r²SCAN run on YMg5Pt2 (Immm) finished: bulk modulus = 71 GPa
r²SCAN run on LaBePuN3 (P-1) finished: magnetisation = 0.53 T
r²SCAN run on LiBaScS3 (Cmcm) finished: field gradient Vzz (Li) = -0.028 ×10²¹ V/m², field gradient's asymmetry (Li) = 0.42, quadrupole coupling size (Li) = 0.027 MHz, highest NQR line (Li) = 0.014 MHz, field gradient Vzz (Ba) = 4.32 ×10²¹ V/m², field gradient's asymmetry (Ba) = 0.15
r²SCAN run on MgZr2C (R-3m) finished: mean interband ε2 from 800 to 2500 nm = 29
r²SCAN run on Cd2ZnPuO6 (R3) finished: nearest neighbours (Zn–O) = 2.06 Å, nearest neighbours (Pu–O) = 2.07 Å, nearest neighbours (Cd–O) = 2.21 Å
r²SCAN run on Y4AuGe8 (Pmm2) finished: width of hyperbolic range = 0.00 eV, mean interband ε2 from 800 to 2500 nm = 35
HSE run on AgBi2S3Cl (P2_1/m) finished: calculated least direct gap = 1.95 eV, calculated band gap with spin-orbit coupling = 1.16 eV, calculated least direct gap with spin-orbit coupling = 1.35 eV
r²SCAN run on RhPd2 (Immm) finished: field gradient Vzz (Rh) = 1.45 ×10²¹ V/m², field gradient's asymmetry (Rh) = 0.31, field gradient Vzz (Pd) = 0.92 ×10²¹ V/m², field gradient's asymmetry (Pd) = 0.71, quadrupole coupling size (Pd) = 14.7 MHz, highest NQR line (Pd) = 4.08 MHz
r2SCAN shifted to the HSE06 gap run on KF4 (P4/mbm) finished: refractive index at 589 nm (across c) = 1.83, refractive index at 589 nm (along c) = 1.37
r²SCAN run on SrTiF6 (R-3m) finished: bulk over shear modulus = 2.84, longitudinal sound speed = 4.98 km/s, transverse sound speed = 2.44 km/s, mean sound speed = 2.74 km/s, Debye temperature = 347 K, minimum lattice thermal conductivity = 1.0 W/(m K)
r2SCAN+rVV10 run on Sr3Rh2Sb3 (Cmcm) finished: electrons per atom (filled shells, Rh 4d) = 8.6, band centre from the Fermi level (filled shells, Rh 4d) = -2.13 eV, electrons per atom (filled shells, Sb 5s) = 1.7, band centre from the Fermi level (filled shells, Sb 5s) = -9.51 eV, electrons per atom (filled shells, Sb 5p) = 4.0, band centre from the Fermi level (filled shells, Sb 5p) = -2.80 eV
r2SCAN+U run on colquiriite-type LiCaNiF6 finished: gap slope with pressure = -7.6 meV/GPa, calculated gap slope with log volume = 0.54 eV, calculated least direct gap slope with log volume = 0.53 eV, log moment slope with log volume = 0.01, hydrostatic bulk modulus = 70.7 GPa